DFT results

low-density amorphous InGaZnO4 (5.53 g/cm³), O atom (bonded to 1 In, 1 Ga and 2 Zn at 1.91 to 2.41 Å), defect-free, melt-quenched sample 6 by r2SCAN meta-GGA (remark: such values missed their lab check; a learned potential made the glass) -> ¹⁷O quadrupole coupling constant (C_Q) 2.75 MHz, quadrupole asymmetry parameter η 0.47